## cubic ordered LiIn₀.₅Al₀.₅ (F4̄3m)
GGA-PBE results
computed band-gap energy: 0.00 eV

## tetragonal HgBeF₄ (I4₁/a)
HSE06 hybrid DFT results
computed band-gap energy: 4.74 eV